DFT results

When lithium tantalate (Pnma) is calculated with r2SCAN + spin-orbit coupling, the spin splitting of the valence band is 0.00 meV, the k-linear spin-splitting coefficient of the valence band is 0.00 eV Å, the conduction-band spin splitting is 0.00 meV and the SOC-induced spin-splitting parameter α (conduction band) is 0.00 eV Å.